First-principles data

With HSE06+D3, we obtain for C7H8Cl2O4 in C2 (at 2 GPa) a computed smallest direct gap of 5.268 eV.

With EAM (force field), we obtain for Co6Pd in C2/m a lowest optical phonon at the zone centre (negative if imaginary) of 96.65 cm⁻¹.

With MACE-MPA-0+D3(BJ) (machine-learned potential), we obtain for Al2Te2S3 in C2/m (remark: without LO-TO splitting) a top optical phonon of 434 cm-1.

Calculations on Ta4IrCd3 in Pmmm with hybrid DFT (HSE06) yield a computed band gap of 0.00 eV.

Calculations on LiCd2GaS4 in I-4 (+3% biaxial strain in the (001) plane) with hybrid DFT (HSE06) yield a computed band gap of 2.79 eV.

With HSE06+D3, we obtain for C6H4ClNO2 in P-1 a longest distance from C to its first shell of neighbours of 1.474 Å.

With SevenNet-0 (machine-learned potential), we obtain for LiNi2 in Fd-3m a longitudinal speed of sound in a polycrystal of 6.093 km/s, a transverse speed of sound in a polycrystal of 2.913 km/s and an elastic Debye temperature of 427.0 K.

With DFT (PBEsol), we obtain for Co3NiNb2 in R-3m a volume of 12.3 Å³/atom.

Calculations on C17H15PO4 in P1 with rVV10 (remark: doubtful: the cell isn't fully relaxed) yield a volume of 9.4 Å³/atom.

Calculations on InSiO3 in P-31m (-3% uniaxial strain along [1-100]) with GW (G0W0@r2SCAN) yield a computed band gap of 4.27 eV.

With hybrid DFT (HSE06), we obtain for InPd6V in P4/mmm (at 10 GPa) a net moment of 0.12 μB/atom.

Calculations on Cu4Fe3 in R3 with DFT (r2SCAN) yield a density of 8.472 g/cm³, a mean distance to the nearest neighbour of 2.511 Å, a lattice constant a of 6.713 Å, a lattice constant c of 6.354 Å and a mean distance from the Cu site to its 12 nearest neighbours of 2.556 Å.

Calculations on HfPt4Se7Te3 in P3m1 with LAK (remark: doubtful: it includes the strain energy of another functional's geometry) yield an energy of formation of -0.59 eV/atom.

With PET-MAD-S 1.6 (machine-learned potential), we obtain for Pb2Li2KCl8 in P-1 an energy of formation of -1.55 eV/atom.

With hybrid DFT (HSE06), we obtain for Ru5NbGe4 in P4/mmm a volume of 13.8 Å³/atom.

With DFT (r2SCAN), we obtain for Al7Cu4Co in Cmm2 (at 16 GPa) a lattice constant a of 4.508 Å, a lattice constant b of 8.093 Å, a lattice constant c of 8.167 Å, a density of 5.596 g/cm³ and a mean distance to the nearest neighbour of 2.335 Å.